Calculated properties

Crystal & Symmetry & System & Theory & Remark & Result \\
\hline
Hf-substituted Ruddlesden-Popper Sr$_{4}$Ti$_{3}$O$_{10}$ (1 Hf on Ti sites per 2 f.u.) & - & relaxed to zero stress, C2/m symmetry & r2SCAN+rVV10 & not checked against measurements & largest oxygen shift from the ideal position 0.39 Å \\
aqueous conversion of [Co(C2H3O2)2(H2O)4] (octahedral, quartet, ligand bound by 2 carboxyl O) to [Co(C2H3O2)2(H2O)3] (octahedral, quartet, ligand bound by 3 carboxyl O) & - & balanced by liquid water; ligand, in any protonation state: acetate & PBE0-D3(BJ)/SMD//B3LYP-D4 with no outer waters & not checked against measurements & standard Gibbs energy change (ΔG°, 25 °C) -5.7 kJ/mol \\
β-AgLi & No. 221 & single-crystalline, specularity parameter p = 0, average over crystal orientations & RPBE + a Boltzmann size-effect model & not checked against measurements; its bulk resistivity comes from a calculation that missed its lab check & 295 K resistivity of a square nanowire, 5 nm × 5 nm cross-section 28.5 micro-ohm cm; 295 K resistivity of a square nanowire, 10 nm × 10 nm cross-section 17.9 micro-ohm cm; 295 K resistivity of a square nanowire, 20 nm × 20 nm cross-section 12.5 micro-ohm cm; 295 K resistivity of a square nanowire, 50 nm × 50 nm cross-section 9.27 micro-ohm cm \\
SiO2 on Si(110) & - & O atom (bonded to 2 Si at 1.62 to 1.63 Å with an angle of 131°; 5.9 Å into the amorphous SiO2 from the interface) in a stack & HSE06 ΔSCF & atoms' shifts narrowly missed their lab check; one small model of the interface & O 1s core-level shift with respect to the mean binding energy in the a-SiO$_{2}$ interior 0.09 eV \\
an isolated pair of neutral F and Rh atoms & - & lowest electronic state found, positive if the Rh end is positive & scalar-relativistic r2SCAN & - & μ(R = 0.5 Å) -2.00 D; μ(R = 0.6 Å) -1.34 D; μ(R = 0.7 Å) -2.04 D; μ(R = 0.8 Å) -2.94 D; μ(R = 0.9 Å) -3.58 D; μ(R = 1 Å) -3.46 D \\
wurtzite-type AlN(0001) capacitor with Ti-terminated TiN(111) electrodes at zero bias & - & t$_{FE}$ = 8 cation layers, TiN (rock salt) strained to the FE, abrupt interfaces, single domain & RPBE on r2SCAN+rVV10 geometries & the same calculation in HSE06 missed its lab check; sensitive to spin & Schottky barrier for electrons Φ$_{Bn}$ (P away from the contact) 1.85 eV; conduction-band offset from the electrode Fermi level (P toward the interface) 2.17 eV; p-type SBH (polarization away from the interface) 2.50 eV; hole barrier height for polarization directed toward the interface 2.18 eV \\
amorphous Al$_{2}$O$_{3}$ with 7.2 F atoms/nm² & - & surface Al atom (bonded to 4 O and F, and to N of the adsorbate; 1.7 Å below the adsorbate-free surface's top heavy atom) beside intact adsorbed aniline, θ = 0.90 nm⁻² & PBEsol ΔSCF on r2SCAN+rVV10 geometries & its lab check passed, but had no case like this; one small patch, and a learned potential made the glass; the surface is metastable, as it has a lower form; its calibration, in a metal, may not carry over; a bond of the surface opens & binding energy E$_{b}$ of the aluminum 2p3/2 level with respect to the vacuum level of the surface without adsorbates (calibrated to one measured line) 81.21 eV \\
Mo(CO)3(PF3)⁻ formation through loss of neutral CO in DEA to gaseous Mo(CO)4(PF3) & - & - & PBE0-D3(BJ)//ωB97X-D3(BJ) & not checked against measurements & thermochemical threshold at 0 K -0.13 eV \\